First-principles data

compound & system & functional & remark & result \\
\hline
F occupying the oxygen site in a-InGaZnO4 cooled from the melt at 3 K/ps & O site originally coordinated by three Ga atoms at 1.89, 1.89 and 1.92 Å & DFT (r2SCAN) & a learned potential made the glass; not checked against measurements; one site in one model; includes a lasting rearrangement of the glass & O vacancy filling energy relative to ½F2 (q = +2 empty, q = +1 filled, EF at the CBM, negative if exothermic) -3.44 eV \\
substitutional N on the O site in amorphous In-Ga-O (In:Ga = 1:5) & site-averaged & HSE06 (relaxed in HSE06) & a learned potential made the glass; not checked against measurements, and a related check on crystals missed & O vacancy filling energy relative to ½N2 (q = 0 empty, q = -1 filled, EF at the CBM, negative if exothermic) -0.56 eV \\
substitutional Cl on the O site in amorphous Ga-Zn-O (Ga:Zn = 1:1) & at an O position whose bonds measured 1.85 and 1.89 Å to Ga and 1.97 Å to Zn before the defect was introduced & DFT (r2SCAN) & a learned potential made the glass; not checked against measurements; one site in one model & O vacancy filling energy relative to ½Cl2 (q = 0 empty, q = +1 filled, EF at the CBM, negative if exothermic) -2.16 eV; O vacancy filling energy relative to ½Cl2 (q = +2 empty, q = +1 filled, EF at the CBM, negative if exothermic) -2.04 eV \\
substitutional Cl on the O site in amorphous In-Zn-O (In:Zn = 1:5) & O site, first-shell Zn at 1.94, 1.94, 2.03 and 2.14 Å in the undefected cell & HISS & a learned potential made the glass; not checked against measurements; one site in one model; includes a lasting rearrangement of the glass & O vacancy filling energy relative to ½Cl2 (q = 0 empty, q = +1 filled, EF at the CBM, negative if exothermic) -2.91 eV; O vacancy filling energy relative to ½Cl2 (q = +2 empty, q = +1 filled, EF at the CBM, negative if exothermic) -2.51 eV \\
substitutional F on the O site in amorphous Ga-Zn-O (Ga:Zn = 1:5) & at an O position whose bonds measured 1.80 and 1.82 Å to Ga and 1.96 Å to Zn before the defect was introduced & DFT (r2SCAN) & a learned potential made the glass; not checked against measurements; one site in one model; includes a lasting rearrangement of the glass & O vacancy filling energy relative to ½F2 (q = 0 empty, q = +1 filled, EF at the CBM, negative if exothermic) -4.87 eV; O vacancy filling energy relative to ½F2 (q = +2 empty, q = +1 filled, EF at the CBM, negative if exothermic) -5.86 eV \\
substitutional Cl on the O site in amorphous In-Ga-O (In:Ga = 1:2) & O site, first-shell Ga at 1.88, 1.94, 2.03 and 2.07 Å in the undefected cell & hybrid DFT (HSE06) & a learned potential made the glass; not checked against measurements; one site in one model; includes a lasting rearrangement of the glass & O vacancy filling energy relative to ½Cl2 (q = 0 empty, q = +1 filled, EF at the CBM, negative if exothermic) -0.62 eV; O vacancy filling energy relative to ½Cl2 (q = +2 empty, q = +1 filled, EF at the CBM, negative if exothermic) -0.93 eV \\
single Cl-for-O substitution in an amorphous oxide with cation composition In:Ga:Zn = 1:1:2 & originally four-coordinate O site, 2.04 Å to In, 2.07 Å to Zn, 2.10 Å to Zn, 2.17 Å to In & DD-PBE0 & a learned potential made the glass; not checked against measurements; one site in one model; includes a lasting rearrangement of the glass & O vacancy filling energy relative to ½Cl2 (q = 0 empty, q = +1 filled, EF at the CBM, negative if exothermic) -1.91 eV \\
substitutional N on the O site in amorphous Ga-Zn-O (Ga:Zn = 5:1) & site-averaged & hybrid DFT (HSE06) & a learned potential made the glass; not checked against measurements, and a related check on crystals missed & O vacancy filling energy relative to ½N2 (q = 0 empty, q = -1 filled, EF at the CBM, negative if exothermic) -0.61 eV \\